Calculated properties

| compound | symmetry | case | functional | remark | formation energy [eV per atom] | observed |
|---|---|---|---|---|---|---|
| hexagonal AlGa$_2$N$_3$ | P6$_3$mc | - | r2SCAN | - | -0.97 | - |
| cubic MoPdSi | F$\bar{4}$3m | - | PBEsol | - | 0.27 | - |
| trigonal C$_5$Ge$_3$Si$_6$Sn$_2$ | P3m1 | - | rev-vdW-DF2 | - | 0.27 | - |
| orthorhombic Hf$_2$MoO$_8$V | Cmm2 | - | PBE | doubtful: it includes the strain energy of another functional's geometry | -2.80 | - |
| tetragonal AgAlSn | I4mm | - | MACE-MPA-0 (machine-learned potential) | - | 0.10 | - |
| rhombohedral AsB$_2$N | R3m | - | PBE | - | 0.16 | - |
| hexagonal RuSi | P6$_3$/mmc | - | PBE | - | -0.39 | RuSi (phase not stated): formation enthalpy = -15.9 kcal/mol, or -0.345 eV/atom (298 K) |
| tetragonal CoMn$_2$P | I$\bar{4}$ | - | PBE | - | -0.36 | - |
| trigonal Al$_2$AsBi | P3m1 | - | PET-MAD-S 1.6 (machine-learned potential) | - | -0.22 | - |
| orthorhombic CoNi$_3$Si$_8$ | Cmmm | - | r2SCAN | doubtful: it includes the strain energy of another functional's geometry | -0.39 | - |
| tetragonal Hf$_2$N$_5$Nb$_2$Zr | I4mm | - | PBE | - | -1.47 | - |
| ZnFe2Se4 | Fd-3m | - | PBE | not the ground state | -0.29 | - |
| tetragonal I$_2$Te | P4$_2$/mnm | - | r²SCAN+D4 | - | -0.22 | - |
| Sc4YN5 | R-3m | - | LDA | doubtful: it includes the strain energy of another functional's geometry | -2.31 | - |
| rhombohedral AgCaN$_2$Sc | R3m | - | PBE | doubtful: it includes the strain energy of another functional's geometry | -0.45 | - |
| trigonal C$_2$SiTi | P3m1 | - | r2SCAN | - | -0.26 | - |
| CuAu-ordered Ga$_{0.5}$Al$_{0.5}$N | P$\bar{4}$m2 | - | PBEsol | - | -1.06 | - |
| orthorhombic As$_2$Cr$_3$Si$_4$ | C222 | - | LDA | doubtful: it includes the strain energy of another functional's geometry | -0.08 | - |
| monoclinic ordered HgSe$_{0.75}$Te$_{0.25}$ | Cm | - | PBEsol | - | -0.23 | - |
| SrPbZr2O6 | P4/mmm | - | PBE | - | -2.83 | - |
| HfSiZr2O8 | I-42m | - | PBEsol | - | -3.35 | - |
| rhombohedral AgLaSeTe | R3m | - | PBE+D3(BJ) | - | -1.09 | - |
| cubic CGe$_7$Ti$_8$ | F$\bar{4}$3m | - | PBEsol | - | 0.37 | - |
| tetragonal ordered Mo$_{0.5}$W$_{0.5}$FeGa$_2$Ge$_2$ | I$\bar{4}$2m | - | PBE | doubtful: it includes the strain energy of another functional's geometry | 0.04 | - |
| monoclinic Al$_2$GaN$_3$ | Cm | Cm ordered phase, 44% dissimilar pairs | PBEsol | - | -1.22 | - |
| PbSi5N8 | Pm | - | AM05 | doubtful: it includes the strain energy of another functional's geometry | -0.73 | - |
| orthorhombic CdMg$_2$SSe$_2$ | Cmc2$_1$ | - | r2SCAN | - | -1.27 | - |
| orthorhombic ordered MgPbSe$_{0.5}$Te$_{1.5}$ | Fmm2 | - | PBE | - | -0.58 | - |
| Ge3Sb4 | P31c | - | LDA | doubtful: it includes the strain energy of another functional's geometry | 0.21 | - |
| orthorhombic CuGaInO$_4$ | Imma | - | PBE | - | -1.26 | - |
| monoclinic B$_8$FeMn | C2/m | - | PBE | - | -0.20 | - |
| In6P3AsSb2 | Pm | - | PBEsol | - | -0.12 | - |